Compound	Case	Theory	Remark	Smallest-magnitude principal value of the ¹⁷⁷Hf hyperfine tensor [MHz]	¹⁷⁷Hf principal hyperfine coupling constant (middle by magnitude) [MHz]	Largest-magnitude principal value of the ¹⁷⁷Hf hyperfine tensor [MHz]
ferroelectric orthorhombic hafnium dioxide	N_O-Sr_Hf, charge 0, spin 1/2, on the O site with 3 Hf at a mean 2.10 Å, about C1 symmetry, nucleus: Hf with 7 O at 2.02 to 2.34 Å, 2.97 Å from the atom with the most spin	HSE06	the electron may be partly the host's own; the isotropic part lacks core polarization	9.07	9.32	14.2